Au2LaGeSi (I4mm) by WC -> density of electronic states g(E) within roughly 0.2 eV on either side of the Fermi level 0.272 states/eV per atom
1T-CoTe2 by PBEsol -> density of electronic states g(E) within roughly 0.2 eV on either side of the Fermi level 0.504 states/eV per atom, direction-averaged Drude plasma frequency 4.800 eV, ħω_p,ab 5.306 eV, Drude plasma energy ħω_p along the c axis 3.582 eV, ρ × λ (directional average) 13.73 10⁻¹⁶ Ω m², (ρλ)_ab 11.19 10⁻¹⁶ Ω m²
SnAgAu (F-43m) by r2SCAN -> density of electronic states g(E) within roughly 0.2 eV on either side of the Fermi level 0.361 states/eV per atom, mean carrier speed at the Fermi energy 11.44 10⁵ m/s, Voigt–Reuss–Hill shear modulus 6.77 GPa, E_Hill 19.77 GPa, elastic stiffness coefficient c11 90.57 GPa, elastic stiffness coefficient c12 81.98 GPa
WCoF6 (R-3) by LDA (remark: doubtful: it relaxed to a cell whose proportions differ from the given one's by over 8%) -> density of electronic states g(E) within roughly 0.2 eV on either side of the Fermi level 0.709 states/eV per atom, spin polarization ratio near the Fermi energy -100 %, maximum site-projected spin moment 2.308 μ_B
Ru2LiSi (Fm-3m) by HSE06 -> density of electronic states g(E) within roughly 0.2 eV on either side of the Fermi level 0.787 states/eV per atom, mean carrier speed at the Fermi energy 6.283 10⁵ m/s
SnAgSb (P4/nmm) by r2SCAN-L -> density of electronic states g(E) within roughly 0.2 eV on either side of the Fermi level 0.331 states/eV per atom
1T-PdTe2, +2% uniaxial strain along [11-20] by WC -> density of electronic states g(E) within roughly 0.2 eV on either side of the Fermi level 0.491 states/eV per atom, mean carrier speed at the Fermi energy 6.288 10⁵ m/s
ZnIr2Zr (P4/mmm), -1.5% biaxial strain in the (110) plane by PBEsol -> density of electronic states g(E) within roughly 0.2 eV on either side of the Fermi level 0.216 states/eV per atom, mean carrier speed at the Fermi energy 5.674 10⁵ m/s, E_strain 9.349 meV per atom, mean in-plane stress σ∥ (positive = tensile) -6.519 GPa
TlV2 (I4/mmm), on the lattice of Nb2Tl by PBEsol -> density of electronic states g(E) within roughly 0.2 eV on either side of the Fermi level 0.980 states/eV per atom, mean carrier speed at the Fermi energy 2.726 10⁵ m/s
trigonal BaSi2 (P-3m1), +0.75% biaxial strain in the (0001) plane by HSEsol -> density of electronic states g(E) within roughly 0.2 eV on either side of the Fermi level 0.226 states/eV per atom, mean carrier speed at the Fermi energy 6.250 10⁵ m/s, E_strain 1.289 meV per atom, mean in-plane stress σ∥ (positive = tensile) 1.103 GPa
L21 AlRh2Mn by r2SCAN+SOC -> density of electronic states g(E) within roughly 0.2 eV on either side of the Fermi level 0.575 states/eV per atom, maximum site-projected spin moment 3.802 μ_B, maximum absolute local orbital moment 0.015 μ_B
AlCuY (C2/m), on the lattice of YCuZn by HSE06 -> density of electronic states g(E) within roughly 0.2 eV on either side of the Fermi level 0.476 states/eV per atom
Cu5AuPt2 (I4/mmm) by SOGGA -> density of electronic states g(E) within roughly 0.2 eV on either side of the Fermi level 0.377 states/eV per atom
Au2TaMg (P4/mmm), on the lattice of MgTaIr2 by mBEEF -> density of electronic states g(E) within roughly 0.2 eV on either side of the Fermi level 0.514 states/eV per atom, mean carrier speed at the Fermi energy 6.974 10⁵ m/s
VIr2Zn (P4/mmm), +1% biaxial strain in the (001) plane by vdW-DF-C09 -> density of electronic states g(E) within roughly 0.2 eV on either side of the Fermi level 0.767 states/eV per atom, mean carrier speed at the Fermi energy 4.793 10⁵ m/s
Zr2GeC (R3m) by LDA -> density of electronic states g(E) within roughly 0.2 eV on either side of the Fermi level 0.440 states/eV per atom, mean carrier speed at the Fermi energy 5.014 10⁵ m/s